| compound | symmetry | functional | result |
|---|---|---|---|
| La3LuBiSb3 | Amm2 | PET-OMat-S (machine-learned potential) | G$_{Hill}$ 25.42 GPa; Young's modulus (Voigt–Reuss–Hill average) 65.44 GPa; Poisson's ratio (Hill) 0.287; polycrystalline longitudinal sound velocity 3.453 km s⁻¹; transverse elastic wave velocity in the polycrystal 1.887 km s⁻¹; Θ$_{D}$ (elastic) 193.6 K |
| tetragonal Zr$_{8}$NiPtGa$_{2}$ | P422 | MACE-MPA-0 (machine-learned potential) | G$_{Hill}$ 37.43 GPa; Young's modulus (Voigt–Reuss–Hill average) 100.9 GPa; single-crystal elastic constant C11 164.0 GPa; single-crystal elastic constant C12 104.3 GPa; single-crystal elastic constant C13 78.54 GPa; single-crystal elastic constant C33 150.6 GPa |
| tetragonal CaCo$_{2}$Sn$_{2}$ | I4/mmm | PET-OMat-S (machine-learned potential) | G$_{Hill}$ 28.11 GPa; Young's modulus (Voigt–Reuss–Hill average) 74.72 GPa; single-crystal elastic constant C11 109.7 GPa; single-crystal elastic constant C12 43.57 GPa; single-crystal elastic constant C13 59.03 GPa; single-crystal elastic constant C33 117.1 GPa |
| RbKMg2BiSb | Amm2 | SevenNet-0 (machine-learned potential) | G$_{Hill}$ 9.31 GPa; Young's modulus (Voigt–Reuss–Hill average) 23.70 GPa; maximum phonon frequency at Γ (simulation cell) 217.2 cm-1; E − E(Imm2 ordering) -1.272 meV/atom; Poisson's ratio (Hill) 0.272; polycrystalline longitudinal sound velocity 2.757 km s⁻¹ |
| rocksalt sodium hydride | - | AM05 | G$_{Hill}$ 19.15 GPa; Young's modulus (Voigt–Reuss–Hill average) 44.45 GPa; single-crystal elastic constant C11 41.96 GPa; single-crystal elastic constant C12 11.77 GPa; single-crystal elastic constant C44 22.45 GPa |
| rhombohedral Ti$_{2}$Al$_{3}$Ir$_{3}$ | R$\bar{3}$m | PET-OMat-S (machine-learned potential) | G$_{Hill}$ 100.5 GPa; Young's modulus (Voigt–Reuss–Hill average) 251.6 GPa; single-crystal elastic constant C11 331.0 GPa; single-crystal elastic constant C12 91.28 GPa; single-crystal elastic constant C13 89.07 GPa; single-crystal elastic constant C33 320.8 GPa |
| cubic ScCuZnAl | F$\bar{4}$3m | MACE-MPA-0 (machine-learned potential) | G$_{Hill}$ 45.85 GPa; Young's modulus (Voigt–Reuss–Hill average) 118.1 GPa; single-crystal elastic constant C11 131.7 GPa; single-crystal elastic constant C12 73.57 GPa; single-crystal elastic constant C44 62.26 GPa; Poisson's ratio (Hill) 0.288 |
| Cs2MnFeC6N6 | Fm-3m | SevenNet-0 (machine-learned potential) | G$_{Hill}$ 6.42 GPa; Young's modulus (Voigt–Reuss–Hill average) 18.73 GPa; single-crystal elastic constant C11 83.76 GPa; single-crystal elastic constant C12 73.62 GPa; single-crystal elastic constant C44 7.51 GPa; Poisson's ratio (Hill) 0.460 |
| MgRuAgIn | P-42m | MACE-MPA-0 (machine-learned potential) | G$_{Hill}$ 41.22 GPa; Young's modulus (Voigt–Reuss–Hill average) 109.0 GPa; single-crystal elastic constant C11 127.8 GPa; single-crystal elastic constant C12 91.87 GPa; single-crystal elastic constant C13 85.39 GPa; single-crystal elastic constant C33 137.6 GPa |
| trigonal LaHfSbO$_{6}$ | P312 | r2SCAN meta-GGA | G$_{Hill}$ 58.06 GPa; Young's modulus (Voigt–Reuss–Hill average) 153.2 GPa; single-crystal elastic constant C11 267.2 GPa; single-crystal elastic constant C12 131.9 GPa; single-crystal elastic constant C13 96.36 GPa |
| orthorhombic NiPdSi$_{2}$O$_{8}$ | Imm2 | PET-MAD-S 1.6 (machine-learned potential) | G$_{Hill}$ 87.68 GPa; Young's modulus (Voigt–Reuss–Hill average) 236.7 GPa; Poisson's ratio (Hill) 0.350; polycrystalline longitudinal sound velocity 8.265 km s⁻¹; transverse elastic wave velocity in the polycrystal 3.975 km s⁻¹; Θ$_{D}$ (elastic) 646.6 K |
| tetragonal Pb$_{4}$SSe$_{2}$Te | P4/mmm | SG4 | G$_{Hill}$ 27.61 GPa; Young's modulus (Voigt–Reuss–Hill average) 70.38 GPa; single-crystal elastic constant C11 87.99 GPa; single-crystal elastic constant C12 59.32 GPa; single-crystal elastic constant C13 9.61 GPa; single-crystal elastic constant C33 135.4 GPa |
| trigonal indium monosulfide | P$\bar{3}$m1 | PBEsol+D3 | G$_{Hill}$ 19.78 GPa; Young's modulus (Voigt–Reuss–Hill average) 49.86 GPa; single-crystal elastic constant C11 88.76 GPa; single-crystal elastic constant C12 27.74 GPa; single-crystal elastic constant C13 19.24 GPa |
| CsRbMgH4 | Cmcm | PET-OMat-S (machine-learned potential) | G$_{Hill}$ 15.21 GPa; Young's modulus (Voigt–Reuss–Hill average) 35.17 GPa; Poisson's ratio (Hill) 0.156; polycrystalline longitudinal sound velocity 3.492 km s⁻¹; transverse elastic wave velocity in the polycrystal 2.229 km s⁻¹; Θ$_{D}$ (elastic) 272.7 K |
| monoclinic nickel chloride | P2$_{1}$/c | r2SCAN+rVV10 | G$_{Hill}$ 11.84 GPa; Young's modulus (Voigt–Reuss–Hill average) 30.90 GPa; Poisson's ratio (Hill) 0.305 |
| rhombohedral carbonyl sulfide | R3m | MACE-MPA-0+D3(BJ) (machine-learned potential) | G$_{Hill}$ 2.93 GPa; Young's modulus (Voigt–Reuss–Hill average) 7.84 GPa; single-crystal elastic constant C11 11.21 GPa; single-crystal elastic constant C12 6.55 GPa; single-crystal elastic constant C13 2.28 GPa; single-crystal elastic constant C33 29.86 GPa |